Within r2SCAN, an O atom (bonded to 3 In and 1 Ga; 3.66 Å from the defect) at an O vacancy holding one H (charge -1; as H on metal; the missing O was bonded to 1 In, 1 Ga and 1 Zn; nearest metals Zn at 1.6 Å, Ga at 2.0 Å, In at 2.5 Å, Ga at 3.2 Å and Zn at 3.7 Å) in amorphous InGaZnO4 of low density (4.75 g/cm³) (remark: not checked against measurements; a learned potential made the glass; metals trap two of the electrons, and in HSE06 such forms are almost never as stable as charge +1; without the cell's charged background, about 0.2 eV higher per unit of positive charge; with the core hole its sign may differ) is found to have a ΔE_B(O 1s, initial state) with respect to the pristine-film O average of -0.25 eV and an initial-state oxygen 1s core-electron binding energy minus that of the same atom without the defect of -0.82 eV.
The reaction O-H* + SiMe3Cl + MeNH2 → O-SiMe3* + MeNH2·HCl (first ligand exchange) on α-cristobalite SiO2(101) with 4.9 single silanols per nm² (1.63 nm² cell) was studied in r2SCAN+rVV10 (remark: this method missed its lab check on barriers), where its activation barrier from the adsorbed state equals 0.77 eV, its transition state energy with respect to the isolated reactants equals -0.67 eV, its ΔE‡_rev (adsorbed products) equals 1.62 eV and its effective energy barrier including the desorption step (largest climb from any state to any later state) equals 1.45 eV.
Vacancy-mediated copper diffusion in Ru (P63/mmc) (on Ru's site, paired with a vacancy of Ru) was studied in r2SCAN (remark: not checked against measurements), where its 3D migration barrier equals 2.09 eV, its highest transition-state energy among the impurity hops, referenced to the ground-state impurity–vacancy complex equals 1.27 eV and its binding energy of the solute–vacancy pair (positive values mean binding) equals 0.23 eV.
The (S_{Si}–O_{i}) defect complex in c-Si (charge +1, spin 1/2, about C1 symmetry, nucleus: Si with 4 Si at 2.35 to 2.36 Å, 5.75 Å from the atom with the most spin) was studied in DD-PBE0 on HSE06 geometries, where its net unpaired spin inside the atomic Voronoi polyhedron equals 0.018 electrons.
The reaction OH(surface) + 1/2 F2(g) → F(surface) + 1/2 O2(g) + 1/2 H2(g) on hydroxylated monoclinic HfO2(001), with 7.6 bridging OH per nm², after replacing 1.9 OH per nm² by F (1.05 nm² cell) was studied in r2SCAN+rVV10 (remark: not checked against measurements), where its cumulative average reaction energy up to this coverage, starting from zero equals -0.79 eV.
Within r2SCAN+rVV10, a free-standing (112) film of 8 cation layers cut from tetragonal (P42/nmc) ZrO2 (indexed on a 3.6 × 3.6 × 5.2 Å cell, with 3 H2O taken up on each face per 37 Å² cell) (remark: not checked against measurements; it may have no barrier to the lower form; only metastable) is found to have a mean bond length of surface oxygen with 3 cation neighbours of 2.08 Å, an average q_Bader of surface O bound to 3 cations of -1.32 e, a mean OH–cation bond distance for surface OH with 1 cation neighbour of 2.02 Å, an avg. OH Bader charge (at the surface, bound to 1 cation) of -0.67 e, an average metal–OH bond length of surface μ_2-OH of 2.20 Å and a Bader group charge averaged over surface OH species with 2-fold cation coordination of -0.70 e.